{"compound": "hexagonal RbAu5", "space_group": "P6/mmm, #191", "system": "r2SCAN lattice parameters and atomic positions", "method": "HSE06", "average carrier speed at the Fermi level [×10⁵ m/s]": 11.2}
{"compound": "gas-phase ion-pair formation e⁻ + HfEtCl → HfEt⁺ (rearranged) + Cl⁻ + e⁻", "method": "ωB97M-V//ωB97X-D3(BJ)", "remark": "not checked against measurements; the spin-orbit correction may lower a closed shell slightly too much; spin-contaminated", "E_th (thermochemical, 0 K) [eV]": 7.95}
{"compound": "an O vacancy in amorphous In-Ga oxide (In:Ga = 3:1)", "system": "180-atom sample no. 3", "method": "HISS", "remark": "a learned potential made the glass; not checked against measurements", "percolation barrier for migration, referenced to the deepest site, charge +2 [eV]": 1.33}
{"compound": "graphite(0001) surface", "system": "one impact of a neutral 14 eV Ar atom, 45° off-normal incidence, aimed along a line 1.47 Å from one top-layer C atom and 0.92 Å from another, substrate temperature 0 K, depths relative to the highest substrate atom, negative above it", "method": "r²SCAN molecular dynamics", "remark": "one trajectory, not a mean", "ΔPE at 58.3 fs [eV]": 4.96, "ΔPE at 70.5 fs [eV]": 4.25, "ΔPE at 82.5 fs [eV]": 4.42, "ΔPE at 94.5 fs [eV]": 3.84, "ΔPE at 106.4 fs [eV]": 4.27, "ΔPE at 147.2 fs [eV]": 3.59}
{"compound": "tetragonal (P42/nmc) Hf0.5Zr0.5O2:Al with Al at a cation-site fraction of 6.25% and compensating V_O at an O-site fraction of 1.56%", "system": "in-plane lattice fixed to the polar phase's (111) plane at +2% biaxial strain, most stable orientation of this phase, one Hf15Zr15Al2O63 special quasirandom structure", "method": "r²SCAN+rVV10", "remark": "the tetragonal cell is distorted, and is tetragonal only on average", "effective coordination number of Al": 4.3, "average bond length of Al [Å]": 1.845, "effective coordination number of Hf": 6.0, "average bond length of Hf [Å]": 2.100, "effective coordination number of Zr": 6.7, "average bond length of Zr [Å]": 2.157}
{"compound": "(111) facet of CaF2", "system": "ligand transfer F* + SiCl4 → Cl* + SiFCl3, which hands Cl to a top Ca atom (originally bonded to 7 F), 1.52 nm² supercell", "method": "RPBE//r²SCAN+rVV10", "remark": "not checked against measurements", "adsorption energy before reaction (negative if bound) [eV]": 0.70, "energy of the separated products relative to the separated reactants [eV]": -0.45, "reaction energy before product desorption, relative to the separated reactants [eV]": -0.13, "product desorption energy [eV]": -0.32}
{"compound": "polar Pca2₁ orthorhombic HfO2", "system": "(001) film, equibiaxial strain -2%, single domain, long axis labelled 1, polarization axis labelled 3 with its sense taken from the fluorite parent", "method": "r2SCAN", "remark": "not checked against measurements", "C11 [GPa]": 474, "C22 [GPa]": 431, "C33 [GPa]": 444, "C23 [GPa]": 156, "C13 [GPa]": 143, "C12 [GPa]": 202}
{"compound": "hydroxylated α-Al2O3(0001) with 15.3 bridging OH/nm²", "system": "reaction O-H* + O-HfCl3* → (O)2HfCl2* + HCl (later ligand exchange; following O-H* + HfCl4 → O-HfCl3* + HCl; the grafted Hf is bonded to one O and two OH of the surface), 1.37 nm² supercell", "method": "rev-vdW-DF2//r²SCAN+rVV10", "remark": "r2SCAN+rVV10 missed its lab check on barriers; a lower path may exist", "activation energy [eV]": 1.68, "activation energy of the reverse reaction starting from an intermediate [eV]": 0.79, "overall activation energy, largest rise from any state to a later one, with desorption included [eV]": 2.01}
{"compound": "reaction Ir(C2H4)2(g) + e⁻ → Ir(C2H4)(g) + C2H4⁺(g) + 2e⁻", "method": "ωB97M-V//ωB97X-D3(BJ)", "remark": "not checked against measurements", "E_th (thermochemical, 0 K) [eV]": 12.46}
{"compound": "GaN (wurtzite), Sc content 16.7% of cation sites", "system": "(0001) film, +3% biaxial strain, Ga40Sc8N48 SQS cell, homogeneous polarization switching via the h-BN-like structure", "method": "PBEsol", "remark": "the same calculation in r2SCAN+rVV10 missed its lab check; real films switch at far lower fields", "homogeneous-switching coercive field from the path's steepest slope, forward [MV/cm]": 23.4, "backward intrinsic coercive field (maximum-slope estimate from the switching path) [MV/cm]": 23.4}
{"compound": "2H-AlN", "system": "vacancy–C defect pair (Va_N–C_N), charge +1, spin 1/2, about Cs symmetry, nucleus: Al with 3 N at 1.84 to 1.90 Å, 3.42 Å from the atom with the most spin", "method": "HSE06", "e²qQ/h of ²⁷Al [MHz]": 21.5, "EFG asymmetry parameter η": 0.52, "site spin magnetisation (Voronoi-cell integration) [electrons]": 0.142, "integrated s spin density inside the atomic PAW sphere [electrons]": 0.005, "p-projected spin magnetization within the atom's PAW sphere [electrons]": 0.017, "N_d↑ − N_d↓ in the atom's PAW sphere [electrons]": 0.005}
{"compound": "surface reaction SiHI2* → SiHI* + I* on the Si-terminated IrSi(011) surface (axes b < a < c)", "method": "optB88-vdW//rev-vdW-DF2", "remark": "not checked against measurements", "ΔE_rxn (species adsorbed separately) [eV]": -0.48}
{"compound": "cubic SiGe", "space_group": "F-43m, #216", "system": "primary Si recoil, single 18.8 eV recoil event, 4 Ge nearest neighbours, 144-atom supercell at 0 K, initial velocity ~3° from [100] and 53° from the vector to one of those neighbours, aimed to miss the Ge atom 4.2 Å ahead by 1.8 Å", "method": "r²SCAN molecular dynamics", "primary knock-on atom (PKA) kinetic energy E_k at a simulation time of 36.44 fs [eV]": 7.55, "primary knock-on atom (PKA) kinetic energy E_k at a simulation time of 55.5 fs [eV]": 0.19, "primary knock-on atom (PKA) kinetic energy E_k at a simulation time of 82.8 fs [eV]": 0.53, "primary knock-on atom (PKA) kinetic energy E_k at a simulation time of 122.29 fs [eV]": 0.98, "primary knock-on atom (PKA) kinetic energy E_k at a simulation time of 187.2 fs [eV]": 0.88, "primary knock-on atom (PKA) kinetic energy E_k at a simulation time of 277.9 fs [eV]": 0.65}
{"compound": "a-SiO2 with a surface OH coverage of 4.1 per nm²", "system": "reaction O-H* + Si(OH)(OtBu)3 → O-Si(OtBu)3* + H2O (Si(OH)(OtBu)3 = tris(tert-butoxy)(hydroxy)silane), surface cell area 1.45 nm²", "method": "r²SCAN+rVV10", "remark": "not checked against measurements; one patch of a glass that a learned potential made; the slab has a lower form", "reaction energy to the adsorbed products, relative to the separated reactants [eV]": -1.22, "reaction energy to the fully separated products, referenced to the separated reactants [eV]": -1.06, "desorption energy of the gaseous by-product [eV]": 0.15}
{"compound": "tetragonal ZrO2", "space_group": "P42/nmc, #137", "system": "substitutional B on the O site (B_O)", "method": "r²SCAN with HSE06 band edges", "upper limit of the stable charge-state range [e]": 5, "lowest stable charge state [e]": -3}
{"compound": "clean MgO(100) with adsorbed NH3", "system": "associative (non-dissociative) adsorption at 0.71 nm⁻²", "method": "RPA+rSE@PBEsol//r²SCAN+rVV10", "adsorption energy, defined as E(adsorbate/surface) − E(surface) − E(free adsorbate) [eV]": -0.64}
{"compound": "wurtzite GaN", "space_group": "P63mc", "system": "interstitial Fe, in its lowest form at each charge", "method": "HSE06", "remark": "not checked against measurements", "ΔV_rel (q = +3, E_F = E_V) [Å³]": 15.1, "relaxation volume at charge +3, Fermi level at the bottom of the conduction band [Å³]": 33.4, "sensitivity of the defect formation energy to biaxial tensile strain in the (001) plane, charge state +3, electron chemical potential at the VBM [meV/%]": -366, "dE^f/dε under [100] uniaxial tension, charge state +3, E_F = E_V [meV/%]": -124}
{"compound": "the gas-phase reaction InMe2(Me-amd) → InMe2 + Me-amd", "system": "Me-amd: N,N'-dimethylacetamidinato", "method": "PBE0-D3(BJ)", "remark": "not checked against measurements", "bond dissociation enthalpy (BDE) at 298 K [kJ/mol]": 337.3, "reaction entropy ΔS_r (298 K, 1 bar) [J/(mol K)]": 189}
{"compound": "rhombohedral Al5Mo", "space_group": "R-3c, #167", "system": "at stoichiometry", "method": "r²SCAN + transition-state theory with r²SCAN vibrations", "remark": "this method missed its lab check on diffusion in compounds; a lower path may exist", "E_a(Al, ⊥ c, 300 °C) for net transport, non-tracer [eV]": 1.45, "log10 D of Al (D in cm²/s, net transport, not tracer) at 100 °C, perpendicular to the c axis": -21.4, "log10 D of Al (D in cm²/s, net transport, not tracer) at 300 °C, perpendicular to the c axis": -14.5, "log10 D of Al (D in cm²/s, net transport, not tracer) at 400 °C, perpendicular to the c axis": -12.6, "D_0 of Al for net transport (not tracer), ⟂ c [cm²/s]": 0.02, "activation volume for Al diffusion perpendicular to the c axis, net transport rather than tracer [atomic volumes]": 0.78}
{"compound": "clean W(110)", "system": "reaction Ru(tmm)(CO)3 → Ru(tmm)(CO)2* + CO* (Ru(tmm)(CO)3 = tricarbonyl(trimethylenemethane)ruthenium) at a full inhibitor layer of pyridine (bound by pyridine → C5H4N* + ½ H2; 4.7 per nm²), less one molecule per cell,, surface cell area 1.48 nm²", "method": "r²SCAN+rVV10", "remark": "not checked against measurements; from a constrained structure, not a true saddle", "E_TS relative to the separated reactants [eV]": 1.07, "reaction barrier from the adsorbed state [eV]": 1.92, "change in transition-state energy due to the inhibitor (inhibited − uninhibited, most favorable site on each) [eV]": 6.80}
{"compound": "adsorbed CHCCHCH(C)O on Mo(111)", "method": "RPBE//rev-vdW-DF2", "remark": "the same calculation in rev-vdW-DF2 missed its lab check; some starts fell apart, so it may be short-lived", "reaction energy to form it from the gases CH4, H2O and H2 [eV]": 6.27}
{"compound": "amorphous In-Zn oxide (In:Zn = 5:1)", "system": "O atom (bonded to 5 In; 3.96 Å from the defect) at interstitial H (charge +1; as a hydroxyl; nearest metals In at 2.6 Å, In at 2.7 Å, In at 2.7 Å, In at 2.8 Å and In at 3.0 Å)", "method": "r2SCAN", "remark": "such values missed their lab check; a learned potential made the glass", "electric quadrupole coupling constant C_Q of the O-17 nucleus [MHz]": -1.95, "EFG asymmetry parameter η": 0.34}
{"compound": "zb-Al0.67Sc0.33N:Si with Si on 18.8% of cation sites and compensating cation vacancies on 6.25%", "system": "zero pressure, one Al20Sc16Si9N48 SQS", "method": "PBEsol", "remark": "not checked against measurements", "cell length a [Å]": 4.493}
{"compound": "alpha-Ti", "system": "substitutional Ru (Ru_Ti)", "method": "PBEsol", "remark": "this method missed its lab check", "defect relaxation volume [Å³]": -4.6, "biaxial strain coefficient of the formation energy, (001) plane, tensile strain positive [meV/%]": 21, "strain derivative of the defect formation energy for uniaxial stress along [100] (tensile strain positive), minimum over defect orientations [meV/%]": -78, "dE_f/dε for uniaxial stress ∥ [100] (ε > 0 in tension, max. over orientations) [meV/%]": 48}